DFT results

Crystal, Symmetry, Case, Theory, Remark, Orientationally averaged effective hole mass (harmonic average) [m_0]
ScPb₂SbO₆, "Imm2, no. 44", ε_biax = -2.4% in the (100) plane, GLLB-SC, -, 0.735
Be2Zn3S3Se2, R3m, -, PBE+D3, -, 0.465
SI₂, "P4₂/mnm, no. 136", -, rev-vdW-DF2, -, 0.674
magnesium zinc oxide Mg₃Zn₅O₈, "Pm, no. 6", -, DFT-LDA, -, 0.726
hafnium zirconium oxide HfZrO₄, "P-4m2, no. 115", P = 6 GPa, DFT (PBE), doubtful, 1.671
indium scandium aluminum nitride InSc₂AlN₄, "P-4m2, no. 115", -, r2SCAN meta-GGA, doubtful, 1.088
cadmium fluoride CdF₂, -, atomically thin sheet, DFT-LDA, doubtful, 1.740
SnGeS₄, "P-3m1, no. 164", -, DFT-LDA, -, 0.658